Calculated properties

Formula, System, Functional, Remark, "Final-state energy, EFS, with the bare neutral dangling bond and HCl in the gas phase as the energy zero [eV]"
Ga DB (As_2O back-bonded) near Al2O3/In0.5Ga0.5As(001) with cation termination, "0.5 Å into the In0.5Ga0.5As from interface 1, the upper cation-terminated (001) face of In0.5Ga0.5As against Al2O3, total charge 0, reaction: among the atoms of Ga• + HCl, a step that breaks As-In, In-O, O-Al and Cl-H and forms In-O, In-Cl, Ga-H and Al-O", HSE06, one path at one site in one model; not checked against measurements, -0.28
"silicon dangling bond with two Si neighbors and one O neighbor, near the interface between Si(001) and HfO2", "0.6 Å into the Si from interface 2, the lower (001) face of Si against HfO2, total charge 0, reaction: Si• + HCl → Si-Cl + H", HSE06, "one path at one site in one model; the released atom ends up bonded, not free; not checked against measurements", -0.02